First-principles data

Q: What does VASP (PBE) give for Sn impurity in strained Si(001) under Sb (ε = −3%, Δμ_Sb = −0.29 eV)?
A: The E_surf is 0.660 J/m^2, the chemical potential at which the surface clears is -0.811 eV and the chemical-potential margin to the nearest phase boundary is 0.52 eV.